Calculated properties

formula; symmetry; experiment; functional; remark; result
tetragonal C2CuK; P42/mmc, tetragonal; -; HSE06+BSE; -; "binding energy E_bind of the lowest momentum-direct exciton 0.949 eV; E_opt (first bright exciton) 2.509 eV; strong-absorption onset (α = 10 μm⁻¹) 2.433 eV"
tetragonal LaN4Rb2Re; I-4, tetragonal; -; HSE06+BSE; doubtful; "binding energy E_bind of the lowest momentum-direct exciton 0.556 eV; E_opt (first bright exciton) 2.514 eV"
orthorhombic Cl2NP; Cmc21, orthorhombic; Cl2NP (triclinic): refractive index = 1.628 (single crystal, least principal value); evGW+BSE; -; "binding energy E_bind of the lowest momentum-direct exciton 2.132 eV; E_opt (first bright exciton) 6.698 eV; refractive index n at 589 nm with electron-hole interaction 1.673"
RbBrCl2; R-3m; -; HSE06+BSE; -; "binding energy E_bind of the lowest momentum-direct exciton 2.676 eV; E_opt (first bright exciton) 3.166 eV"